Computed values

LDA predicts that B32 AlLi has an atomic volume of 15 Å3/atom.